| Crystal | Case | Theory | Remark | Core-level Mo 3d5/2 binding energy (from the Fermi level, calibrated to one measured line) [eV] | Core-level Mo 3d5/2 binding-energy shift (relative to the substrate's own line) [eV] |
|---|---|---|---|---|---|
| Mo(110), with half a layer of O in threefold hollows (2×1) | surface Mo atom (bonded to O and 10 Mo, and to C of the adsorbate; 1.1 Å below the adsorbate-free surface's top heavy atom) beside intact adsorbed HfCp2Me2, coverage 0.89 per nm² | RPBE ΔSCF on r2SCAN+rVV10 geometries | its lab check passed, but had no case like this; at best metastable, as a reacted form is lower | 228.08 | 0.18 |